Calculated properties

iridium(III) selenide (Ir2Se3) in Pbcn, (010) face, slab thickness = 12.6 Å by PBEsol -> computed band gap 0.00 eV
Al2 Co1 Cu1 in P4/mmm, (110) face, slab thickness = 10.1 Å by LDA -> density of states within about 0.2 eV of the Fermi energy 0.594 states/eV per atom, highest spin magnetic moment among all atomic sites 0.003 μB
GeSi8C3 in Cm by SCAN -> density of states within about 0.4 eV of the Fermi energy 0.099 states/eV per atom
orthorhombic BaCl2 in Pnma, (010) surface, 9.4 Å film by rVV10 -> valence band maximum below the vacuum level 6.95 eV
BiSbSeTe2 in C2/m, sheet, 1 layer by r2SCAN+D3(BJ) -> conduction-band effective mass 0.11 m0
Ge2 Hf1 O8 Sn1 in C222 by MACE-MPA-0 (machine-learned potential) -> polycrystalline shear modulus in the Voigt-Reuss-Hill approximation 61.09 GPa, polycrystalline Young's modulus (Hill) 161.9 GPa, highest phonon frequency at q = 0 for the cell used in the calculation 786.3 cm⁻¹, excess enthalpy over a mechanical mixture of I-4m2 SnGeO4 and I-4m2 HfGeO4 7.858 meV/atom, Hill-averaged Poisson ratio 0.325, v_L (polycrystal) 6.143 km s⁻¹
Co1 Ir1 Si2 in P21, (001) face, slab thickness = 13.7 Å by PW91 -> workfunction 4.65 eV
ordered ZnS0.25Se0.25Te0.5 in P3m1 by PBEsol -> enthalpy of formation -0.52 eV atom⁻¹
Au1 Cu1 Ni4 Sn2 in R-3m, neutral Au on the Ni site (next to 1 Au, 3 Cu, 6 Ni and 4 Sn), calculated in a cell of 32 atoms by WC -> density of states within about 0.4 eV of the Fermi energy 0.514 states/eV per atom
S2 Sb2 Sn1 Te2 in R-3m, neutral Sn on the Te site, 28-atom host supercell, chemical potentials taken from the elemental phases by PBEsol -> formation enthalpy -0.58 eV
indium(III) arsenide (InAs), (110)-cut slab, thickness t ≈ 11 Å by PBEsol -> valence band maximum below the vacuum level 4.88 eV
K4ZnPAs in R3m, (11-20) surface, 8.5 Å film by PBEsol -> electron affinity 2.55 eV